PBE0 gives α-NaFeO2 (R-3m, #166) an E_f of -1.76 eV/atom. When it is measured, the formation enthalpy is -698 kJ/mol (trigonal, 298 K).

DFT (r2SCAN) predicts that SrZnPF (P4/nmm) has an E_f of -2.13 eV/atom.

DFT (r2SCAN) gives RbHf4N5 (P63mc) an E_f of -1.69 eV/atom.

hybrid DFT (HSE06) gives hexagonal CaPo (P6_3/mmc, #194) an E_f of -1.57 eV/atom.

DFT (r2SCAN) gives trigonal Ru3Zn2Si (P-3m1, #164) an E_f of -0.21 eV/atom.

DFT (r2SCAN) predicts that tetragonal SrBe2As2 (I4/mmm, #139) has an E_f of -0.74 eV/atom.

DFT (r2SCAN) gives GdTiTaO6 (P21/c) an E_f of -3.46 eV/atom.

r2SCAN+rVV10 gives tetragonal ZnS (P4_2/mnm, #136) an E_f of -0.92 eV/atom. As measured, ZnS (phase not stated) has a formation enthalpy of -206 kJ/mol (298 K).